With optB88-vdW//r2SCAN+rVV10, we obtain for the reaction O-H* + MoCl5 → O-MoCl4* + HCl at a full inhibitor layer of butyltrihydroxysilane (bound by Si(nBu)(OH)3 + H* → SiC4H11O2* + H2O; 2.8 per nm²), less one molecule per cell, on amorphous SiO2 with 4.1 OH per 100 Å² of surface (lateral cell area: 1.45 nm²) (remark: not checked against measurements; one patch of a glass that a learned potential made; the slab has a lower form) a transition-state energy relative to the separated reactants of -0.27 eV, a surface reaction barrier starting from the adsorbed state of 1.27 eV, a transition-state energy difference between the inhibited and uninhibited surfaces (inhibited − uninhibited, each at its best site) of 0.35 eV, a ΔE_rxn (separated reactants → adsorbed products) of -0.53 eV and a reaction energy between isolated reactants and isolated products of -0.03 eV.
With rev-vdW-DF2//r2SCAN+rVV10, we obtain for the reaction Ru(tmm)(CO)3 → Ru(tmm)(CO)2* + CO (Ru(tmm)(CO)3 = tricarbonyl(trimethylenemethane)ruthenium) at a full inhibitor layer of 3-hexyne (bound by hexyne + H* → C6H11*; 2.5 per nm²), less one molecule per cell, on amorphous HfO2 with 6.7 OH per nm² (1.19 nm² cell) (remark: not checked against measurements; one patch of a glass that a learned potential made) a transition-state energy relative to the separated reactants of 1.44 eV, a surface reaction barrier starting from the adsorbed state of 2.12 eV, a transition-state energy difference between the inhibited and uninhibited surfaces (inhibited − uninhibited, each at its best site) of 0.55 eV, a ΔE_rxn (separated reactants → adsorbed products) of 1.30 eV and a reaction energy between isolated reactants and isolated products of 1.30 eV.
Calculations on the reaction [C5H14NSi]* + Mo(NMe2)4 → NMe2* + [C5H14NSi]Mo(NMe2)3* (Mo(NMe2)4 = tetrakis(dimethylamido)molybdenum) at a full inhibitor layer of (dimethylamino)trimethylsilane (bound by SiMe3(NMe2) → SiC5H14N* + ½ H2; 2.0 per nm²) on bare tungsten(110) (lateral cell area: 1.48 nm²) with optB88-vdW//r2SCAN+rVV10 (remark: not checked against measurements) yield a transition-state energy relative to the separated reactants of 1.92 eV, a surface reaction barrier starting from the adsorbed state of 2.73 eV and a ΔE_rxn (separated reactants → adsorbed products) of 0.21 eV.
With rev-vdW-DF2//r2SCAN+rVV10, we obtain for the reaction N-H* + Ru(PhEt)(Et-chd) → N-Ru(Et-chd)(PhEt·H)* (Ru(PhEt)(Et-chd) = (1-ethyl-1,4-cyclohexadiene)(ethylbenzene)ruthenium) at a full inhibitor layer of butanal (bound by butanal → C4H8O*; 0.9 per nm²) on amorphous Si3N4 with 4.3 NH2 and 4.3 NH per nm² (1.16 nm² cell) (remark: not checked against measurements; an unconfirmed saddle; its edge-sharing tetrahedra may be unusually reactive; one patch of a glass that a learned potential made; the slab has a lower form) a transition-state energy relative to the separated reactants of 1.17 eV, a surface reaction barrier starting from the adsorbed state of 2.11 eV and a transition-state energy difference between the inhibited and uninhibited surfaces (inhibited − uninhibited, each at its best site) of 0.12 eV.
Calculations on the reaction Ru(EtCp)2 → C14H17Ru* + H* (by C-H scission; Ru(EtCp)2 = bis(ethylcyclopentadienyl)ruthenium) at a full inhibitor layer of 2,2,6,6-tetramethyl-3,5-heptanedione (enol) (bound by Hthd → C11H19O2* + ½ H2; 1.9 per nm²) on bare Ru(0001) (1.57 nm² cell) with optB88-vdW//r2SCAN+rVV10 (remark: not checked against measurements; an unconfirmed saddle) yield a transition-state energy relative to the separated reactants of 1.07 eV, a surface reaction barrier starting from the adsorbed state of 1.88 eV and a transition-state energy difference between the inhibited and uninhibited surfaces (inhibited − uninhibited, each at its best site) of 2.75 eV.